Within RPBE, an ordered alloy with Zr substituting for 1 of 16 Cu atoms in Cu (Fm-3m) (charge-neutral Cu15Zr supercell (Fmmm) under uniaxial tensile stress along [110]) is found to have a Cauchy stress at 1% tensile strain of 0.87 GPa, a Cauchy stress at 2.5% tensile strain of 1.95 GPa, a Cauchy stress at 5% tensile strain of 2.92 GPa, a Cauchy stress at 5.6% tensile strain of 2.98 GPa, a Cauchy stress at 6.2% tensile strain of 3.02 GPa and a Cauchy stress at 7.5% tensile strain of 2.94 GPa.